Computed values

compound	system	functional	remark	decimal logarithm of the thickness-weighted surface mass diffusivity δD in cm³/s at 100 °C, [-110] direction, in the stoichiometric crystal	decimal logarithm of the thickness-weighted surface mass diffusivity δD in cm³/s at 300 °C, [-110] direction, in the stoichiometric crystal	decimal logarithm of the thickness-weighted surface mass diffusivity δD in cm³/s at 400 °C, [-110] direction, in the stoichiometric crystal
single Mo adatom on the mixed Mo–Si-terminated C11b MoSi<sub>2</sub>(110) surface	ideal cut	RPBE + transition-state theory with r2SCAN vibrations	the same calculation in r2SCAN missed its lab check on pure metals' adatoms; its lowest form is Mo on Si's site plus Si adatom; uses lower magnetic states in which it wasn't relaxed; this ideal face wouldn't be stable in equilibrium; may not be converged with the cell's size	-56.3	-39.9	-35.4